Simulation summary

Q: What does PW6B95-D3(BJ)//ωB97X-D3(BJ) give for the gas-phase reaction Hf(CH3)2Cp2 + cyclo[OSiH2OSiH2] → Hf(OSiH2OSiH2(cyclo[CHCHCHCHCH]))(CH3)2Cp (second reactant: a molecular model of a siloxane ring of two Si; surface modeled: silica) (remark: not checked against measurements)?
A: The activation enthalpy at 298 K (from separated reactants, singlet path) is 67.5 kJ/mol.

Task: estimate the PBEsol on r²SCAN geometries result for an extra Cu atom in borosilicate glass with four B to 15 Si (defect charge -1, EF at mid-gap, mean over cells (lowest-energy site in each)) (remark: not checked against measurements; the glass is a bond-switching model).
Answer: solution energy (against bulk Cu) 4.70 eV and solution energy (against a free Cu atom) 0.62 eV

Task: estimate the LAK on r²SCAN geometries result for an H atom (neighbours In at 1.78 Å (which has 4 O); nearest O at 2.72 and 2.74 Å) at an O vacancy holding one H (charge -1; as H on metal; the missing O was bonded to 3 In; nearest metals In at 2.0 Å, In at 2.6 Å, In at 2.9 Å, Zn at 3.1 Å and In at 3.6 Å) in a-InGaZnO4 at a low density of 4.75 g/cm³ (remark: such values missed their lab check, which had only other elements; a learned potential made the glass; metals trap two of the electrons, and in HSE06 such forms are almost never as stable as charge +1).
Answer: quadrupole coupling C_Q of ²H 0.051 MHz and field-gradient asymmetry η 0.18

Task: estimate the HSE06 ΔSCF on r²SCAN+rVV10 geometries result for an Al atom (in C3H9Al, which has no bond to the surface; bonded to 3 C) of the adsorbed product of the step O-SiMe3* + Al2Me6 → O-Al2Me5* + SiMe4 (earlier: SiMe3(NMe2) binds at O-H and loses NMe2 as HNMe2) on hydroxylated α-Al2O3(0001), with 15.3 bridging OH per nm² (coverage 0.73 per nm²) (remark: its lab check passed, but had no case like this; its calibration, in a metal, may not carry over; the product may have lower forms).
Answer: core-level Al 2p3/2 binding energy (from the vacuum level of the adsorbate-free surface, calibrated to one measured line) 77.21 eV

Q: What does HISS give for H-decorated O vacancy near the interface of amorphous HfO2 on amorphous In3GaZn2O8 (0.1 angstroms inside the HfO2 (amorphous) from interface 1) (remark: one site in one model; a metastable level in HSE06; the glass itself may hold the carrier; the passivant doesn't stay bonded at the defect; includes a wider rearrangement of the stack; the same calculation in HSE06 missed its lab check)?
A: The transition level above valence band of amorphous In3GaZn2O8 (+2/+1) is 2.79 eV.

Task: estimate the ωB97M-V/SMD//B3LYP-D4 with 12 explicit outer waters result for aqueous [ScCl(H2O)7]²⁺ (square antiprismatic, singlet).
Answer: total intrinsic atomic orbital charge on the outer waters 0.62 e

Task: estimate the PBE0-D3(BJ)//ωB97X-D3(BJ) result for the gas-phase dissociative electron attachment e⁻ + GaMe2(NiPr2) → GaMe2⁻ + NiPr2 (remark: not checked against measurements).
Answer: thermochemical threshold energy at 0 K 2.30 eV

Q: What does ωB97M-V/SMD//B3LYP-D4 give for the formation of Si(NH2)3(OOH) and SiH3(NHSiH3) from Si(NH2)3(N(SiH3)2) and H2O2 in aqueous solution (undissociated solutes at 1 mol L⁻¹ in pure water, no explicit solvent molecules) (remark: checked against only a few measurements)?
A: The Gibbs energy of reaction at 25 °C is -25.9 kJ/mol and the electronic energy of reaction is -9.5 kJ/mol.

Task: estimate the r²SCAN+rVV10//rev-vdW-DF2 result for SiN(C(CH3)(NCH3))(CH3) adsorbed on Si-terminated NiSi2(111) (remark: the same calculation in rev-vdW-DF2 missed its lab check).
Answer: formation energy (against CH4(g), NH3(g), SiH4(g) and H2(g)) 3.72 eV

Q: What does LAK on r²SCAN geometries give for a Ga atom (bonded to 4 O; 3.59 Å from the defect) at an O vacancy (charge 0; the missing O was bonded to 1 In, 1 Ga and 1 Zn; nearest metals Ga at 1.4 Å, In at 1.8 Å, Zn at 2.4 Å, Zn at 3.2 Å and Zn at 3.3 Å) in amorphous indium gallium zinc oxide with an atomic ratio of In:Ga:Zn = 1:1:2 (remark: such values missed their lab check; a learned potential made the glass)?
A: The quadrupole coupling C_Q of ⁷¹Ga is -18.3 MHz.

Q: What does PBEsol on r²SCAN geometries give for a Ru atom occupying a N lattice site in N1 Nb1 in P-6m2, no. 187 (remark: not checked against measurements; may not be converged with the cell's size)?
A: The solution energy (against bulk Ru and N2) is 10.10 eV.

Task: estimate the DFT (r2SCAN) result for a Ga atom (bonded to 5 O and 1 H; to 5 O without the defect; 2.08 Å from the defect) at interstitial H (charge -1; as H on metal; nearest metals Ga at 1.5 Å, Ga at 2.1 Å, In at 2.8 Å, Ga at 2.8 Å and In at 2.9 Å) in indium gallium oxide (amorphous, 1 In per 2 Ga) (remark: such values missed their lab check; a learned potential made the glass; usually not the lowest form at this charge).
Answer: quadrupole coupling C_Q of ⁷¹Ga 19.8 MHz and field-gradient asymmetry η 0.31

Task: estimate the RPBE//rev-vdW-DF2 result for the reaction CH3OH* → CH3O* + H* on Mo/N-terminated β-Mo2N(001) (remark: not checked against measurements).
Answer: reaction energy (each species adsorbed separately) -0.58 eV

Q: What does DFT (r2SCAN) give for B substituting for Si at the coincidence interface of C54 TiSi2(001) with Si-terminated 3C-SiC(111) (substituting for Si 1.1 Å from the interface plane, one solute atom per 0.59 nm², matched at 3:7 surface cells, rotated by 10.7°, SiC strained by 1.6% and 1%, with a the shortest axis and c the longest) (remark: not checked against measurements; an idealized interface, with no sites tried inside the SiC)?
A: The segregation energy from a substitutional site in bulk TiSi2 (negative if bound) is -0.90 eV.

Task: estimate the hybrid DFT (HSE06) result for an As atom occupying an O lattice site in O1 Zn1 (defect charge of -1).
Answer: distance from As to Zn (the 3 nearest Zn) 2.27 Å, stretching force constant between As and Zn (the 3 nearest Zn) 10.2 eV/Å², distance from As to Zn (the 4th nearest Zn) 2.29 Å and stretching force constant between As and Zn (the 4th nearest Zn) 9.0 eV/Å²

Q: What does RPBE give for the Rh adatom on fcc Rh(331) (in a larger cell of 180 sites, ideal cut) (remark: not checked against measurements)?
A: The formation energy (against the bulk) is 0.50 eV.

Task: estimate the ωB97X-D3(BJ) result for the bimolecular gas-phase insertion step SiCl2 + ScBr3 → Sc(SiBrCl2)Br2 (remark: the bond is only partly broken in the product).
Answer: Hirshfeld charge on the Sc in the product 0.40 e and Hirshfeld charge on the Si in the product 0.20 e

Task: estimate the DFT (r2SCAN) result for Re at the coincidence interface of Mo(110) with Si-terminated 3C-SiC(111) (most stable site, one solute atom per 0.84 nm², matched at 6:5 surface cells, rotated by 19.5°, SiC strained by 2.3% and 0.2%) (remark: an idealized interface, with no sites tried inside the SiC).
Answer: shortest Re-Mo distance from the solute 2.60 Å, Bader charge of the Re solute -0.80 e, Hirshfeld magnetic moment of the Re solute 0.00 μB and Voronoi volume of the Re solute 15.7 Å³

Task: estimate the ωB97M-V//PBE0-D3(BJ) result for the gas-phase reaction SiHMe(OEt)2 + HF → SiHF(OEt)2 + CH4 (remark: not checked against measurements; the barrier from the reactants' complex may be much higher).
Answer: activation enthalpy at 298 K (one step, from separated reactants) 125.2 kJ/mol, Gibbs energy of activation at 298 K and 1 bar (one step, from separated reactants) 174 kJ/mol, Gibbs energy of activation at 500 K and 1 bar (one step, from separated reactants) 207 kJ/mol and Gibbs energy of activation at 700 K and 1 bar (one step, from separated reactants) 240 kJ/mol

Q: What does r²SCAN+rVV10 give for tetragonal P42/nmc Hf0.5Zr0.5O2 with Mg substituting 3.12% of the cation sites and charge-compensating vacancies on 1.56% of the O sites (in-plane cell vectors of the polar phase's (001) plane scaled by 0% biaxial strain, own orientation of lowest energy, one special quasi-random Zr16Hf15MgO63 cell) (remark: not checked against measurements; the cell is held, and may deform if free)?
A: The mean optical permittivity is 4.84.

Q: What does r²SCAN+rVV10//rev-vdW-DF2 give for WF6* + B* → WF5* + BF* on W(110) (remark: the same calculation in rev-vdW-DF2 missed its lab check; an adsorbed state has a lower form, perhaps behind a barrier; DFT didn't follow the whole path)?
A: The activation barrier from the separately adsorbed reactants is 0.59 eV.

Task: estimate the r²SCAN molecular dynamics result for one impact of a neutral 4 eV Xe atom on bare Pt(111) (incident at 45° from the normal, on a line that passes 1.40 Å from Pt at the top and 1.12 Å from Pt at the top, slab at 0 K) (remark: one trajectory, not a mean).
Answer: greatest depth of the Xe (below the host's highest atom, negative above it) -1.94 Å, closest approach of the projectile to any Pt atom 2.45 Å and greatest recoil energy of any of the slab's Pt atoms 0.30 eV

Task: estimate the ωB97M-V//ωB97X-D3(BJ) result for gaseous Mo(NtBu)Me (name: (tert-butylimido)(methyl)molybdenum).
Answer: Mo 4d share of the orbital emptied by vertical ionization 46 %, Mo 5s share of the orbital emptied by vertical ionization 39 %, N 2p share of the orbital emptied by vertical ionization 7 % and root-mean-square radius of the orbital emptied by vertical ionization 1.7 Å

Q: What does r²SCAN+rVV10//rev-vdW-DF2 give for the reaction Ti(N(CH3)2)3* → Ti(N(CH3)2)2* + N(CH3)2* on Al-terminated γ-TiAl(110) (remark: the same calculation in rev-vdW-DF2 missed its lab check; the energy of spin polarization is rev-vdW-DF2's; the program warned about an electronic state; the slab's lower magnetic state isn't used)?
A: The activation barrier from the adsorbed reactant is 1.14 eV.

Q: What does DFT (r2SCAN) give for O segregating to the (21-31) twin boundary of hexagonal close-packed Ru (site of lowest segregation energy, one solute atom per 0.93 nm²)?
A: The shortest O-Ru distance from the solute is 1.97 Å, the Bader charge of the O solute is -0.98 e and the Voronoi volume of the O solute is 10.9 Å³.

Task: estimate the ωB97M-V without VV10//ωB97X-D3(BJ) result for gaseous Fe(NO) (name: nitrosyliron) (remark: a ground state's spin is unsure; spin-contaminated).
Answer: dipole moment 0.87 D

Q: What does ωB97M-V/SMD//B3LYP-D4 give for Ga-As bond breaking by H3PO4(aq) in GaAs modeled as a Ga(OH)2(H2O)-AsH2 cluster (no further explicit waters, etchant at 1 mol/L, a path on which the metal first binds the new group) (remark: this method missed its lab check; the change with temperature is unreliable; the metal has fewer neighbors than in many solids, so may react far more easily than its film; the metal may hold too few waters; ωB97M-V's barriers on metals are below measured ones)?
A: The Gibbs energy barrier at 80 °C (largest rise from the reactants or any minimum reached first) is 74.6 kJ/mol, the log10 of the Eyring rate per bond in s⁻¹ (80 °C, 1 mol/L of etchant) is 1.8, the Gibbs energy barrier at 160 °C (largest rise from the reactants or any minimum reached first) is 75.1 kJ/mol and the log10 of the Eyring rate per bond in s⁻¹ (160 °C, 1 mol/L of etchant) is 3.9.

Task: estimate the r²SCAN+rVV10 result for the band of the skeletal bend at Mo bonded to five C and O (mixed with the skeletal bend at O bonded to C and Hf; the highest in wavenumber of 3 such; one mode per cell) at the reacting site after the step Mo(CO)6 → Mo(CO)5* + CO on hydroxylated monoclinic HfO2(-111), with 2.3 terminal OH and 2.3 bridging OH per nm² (1.3 nm² cell) (remark: such values missed their lab check in r2SCAN+rVV10; the product may have lower forms).
Answer: harmonic wavenumber 655 cm-1 and harmonic wavenumber with D in place of H 656 cm-1

Task: estimate the PBEsol on rescaled r²SCAN geometries result for Rh1 Si1 in P213, no. 198.
Answer: bulk density of states at the Fermi level 0.132 states/(eV atom)

Q: What does optB88-vdW//rev-vdW-DF2 give for (CH3)3CNH2 on Si-terminated hexagonal MoSi2(10-11) (remark: the same calculation in rev-vdW-DF2 missed its lab check)?
A: The adsorption energy (negative if bound) is -1.28 eV and the formation energy (against CH4(g), NH3(g) and H2(g)) is 1.32 eV.

Task: estimate the transition-state theory on optB88-vdW//r²SCAN+rVV10 result for 3-hexyne adsorbed on a-TiO2 with a surface OH coverage of 4.1 per nm² (in-plane cell area 1.46 nm², pressure of the gas 10 Pa) (remark: not checked against measurements; one patch of a glass that a learned potential made).
Answer: log10 of the equilibrium fractional coverage by the intact molecule, ignoring reactions (250 °C) -3.2

Q: What does ωB97M-V//ωB97X-D3(BJ) give for gaseous ZrBr (name: zirconium monobromide) (remark: a ground state's spin is unsure)?
A: The vertical ionization energy is 6.59 eV.